Task: estimate the r²SCAN result for LaMgZn2Ge2 (P-3m1, trigonal).
Answer: bulk modulus 73 GPa

Q: What does HSE give for Li5USe5 (C2/m, monoclinic)?
A: The computed least direct gap is 1.98 eV.

Q: What does HSE give for Fr2UI6 (Fm-3m)?
A: The computed band gap is 2.62 eV.

Task: estimate the r²SCAN result for Mo6Fe3PtN2 (P21, monoclinic).
Answer: sizes of spin moments (with spin-orbit coupling, Fe) 2.78 μB and net spin moment (with spin-orbit coupling) 7.77 μB per formula unit